r2SCAN predicts that cubic potassium tetrahydridoborate (1 1 0) (No. 216) (7.1 Å film) has a calculated smallest direct gap of 5.824 eV.